We ran PBEsol ΔSCF on r2SCAN geometries on P on In's site next to interstitial H in zinc-blende InP in F-43m (charge +1, atom: In with 4 P at 2.54 to 2.65 Å, 4.1 Å from the defect) (remark: such values missed their lab check, which had only other elements; one k-point can split like atoms by about 0.3 eV) and found that its change in indium 3d binding energy from its perfect-crystal value is 0.33 eV. We ran r2SCAN meta-GGA on a Zn atom (bonded to 5 O; to 4 O without the defect; 3.99 Å from the defect) at interstitial H (charge -1; as a hydroxyl; nearest metals Zn at 2.3 Å, Zn at 2.4 Å, Zn at 2.6 Å, Ga at 2.6 Å and Zn at 2.6 Å) in amorphous Ga-Zn oxide (Ga:Zn = 1:5) (remark: not checked against measurements; a learned potential made the glass; metals trap two of the electrons, and in HSE06 such forms are almost never as stable as charge +1; includes a lasting rearrangement of the glass; without the cell's charged background, about 0.2 eV higher per unit of positive charge; with the core hole its sign may differ) and found that its initial-state zinc 1s core-electron binding energy minus its mean value in the film without defects is -0.34 eV and its Zn 1s BE shift (initial state only, same atom, defective minus pristine) is 0.21 eV. We ran r2SCAN with semicore states on an O atom (bonded to 3 In and 1 Zn at 2.08 to 2.29 Å) in amorphous In-Ga-Zn-O (In:Ga:Zn = 5:1:3) (pristine, quenched model 5) (remark: such values missed their lab check; a learned potential made the glass) and found that its C_Q(¹⁷O) is 3.35 MHz. We ran HSE06 hybrid DFT on the (Zr_Al + Ge_Al) complex in α-aluminum(III) oxide (charge +1, spin 1/2, about C3 symmetry, nucleus: Ge with 3 O at 1.82 Å, part of the defect and with the most spin) (remark: this charge is never the stable one; the isotropic part lacks core polarization) and found that its smallest-magnitude principal value of the ⁷³Ge hyperfine tensor is -959 MHz, its ⁷³Ge A-tensor principal component (second largest in magnitude) is -959 MHz and its ⁷³Ge A-tensor eigenvalue of largest magnitude is -999 MHz. When the reaction Ni(CO)4 → Ni(CO)3* + CO (neutral ligand's displacement) on monoclinic HfO₂(1̄11) with hydroxyl coverages of 2.3 OH/nm² (terminal) and 2.3 OH/nm² (bridging) (1.31 nm² supercell) is calculated with transition-state theory on RPBE//r2SCAN+rVV10 (remark: not checked against measurements), the log10 of the reaction rate per free site in s⁻¹ from the gas at 1 Torr and 100 °C is -22.2, the log10 of the reaction rate per free site in s⁻¹ from the gas at 1 Torr and 200 °C is -17.3, the log10 of the reaction rate per free site in s⁻¹ from the gas at 1 Torr and 300 °C is -14.1 and the log10 of the reaction rate per free site in s⁻¹ from the gas at 1 Torr and 400 °C is -11.8. When an O atom (bonded to 4 In; 2.65 Å from the defect) at interstitial H (charge +1; as a hydroxyl; nearest metals In at 2.4 Å, In at 2.6 Å, In at 2.7 Å, In at 2.9 Å and In at 3.0 Å) in In₂O₃ in the amorphous phase is calculated with r2SCAN meta-GGA (remark: such values missed their lab check; a learned potential made the glass), the C_Q(¹⁷O) is -2.11 MHz and the EFG asymmetry parameter η is 0.83. When SiH₃SiH₂/NiSi₂(111) (Si termination, PF₃ precoverage 1.7 nm⁻²) (supercell area of 1.15 nm²) is calculated with r2SCAN+rVV10//rev-vdW-DF2 (remark: the same calculation in rev-vdW-DF2 missed its lab check on clean surfaces; an adsorbed state may be short-lived), the formation energy relative to SiH₄(g) and H₂(g) is -0.87 eV and the adsorption energy difference from the bare surface (positive if weaker) is -0.08 eV. When a C atom (in C8H24N4Ta; bonded to 3 H and N; one of 8 alike) of reacted Ta(NMe2)5 (split into C8H24N4Ta (on Ge) and C2H6N (on Ge)) on bare Ge(100), with buckled dimers (p(2×2)) (coverage 0.78 per nm²) is calculated with PBEsol ΔSCF on r2SCAN+rVV10 geometries (remark: not checked against measurements; other products may be lower), the carbon 1s core-level binding-energy shift relative to C bonded to 3 H and N in gaseous Ta[N(CH3)2]5 is 0.32 eV.